First-principles data

With PET-OMAD-S (machine-learned potential), we obtain for the (001) surface of diamond-cubic Ge [Fd-3m] (4.3 Å film, hydrogen-capped) a γ (relative to bulk and molecular H2) of 0.528 J/m².
Calculations on the (110) facet of zinc-blende Si0.5Ge0.5 (15.7-Å-thick slab passivated with hydrogen) with LAK (remark: doubtful: it includes the strain energy of another functional's geometry) yield a γ (relative to bulk and molecular H2) of 0.161 J/m².